{"compound": "FeLaSrLiO6", "space_group": "Cm, no. 8", "method": "r2SCAN+U", "average volume per atom [Å³/atom]": 11.3}
{"compound": "MgNd2Te4", "space_group": "Fd-3m, no. 227", "method": "DFT-PBE", "average volume per atom [Å³/atom]": 37.9}
{"compound": "CoKCl4", "space_group": "F222, no. 22", "method": "r2SCAN+U", "total magnetic moment per atom [μ_B/atom]": 0.00}
{"compound": "LiCa4Ge2Si", "space_group": "I4/mcm", "method": "DFT-r2SCAN", "E_f [eV per atom]": -0.57}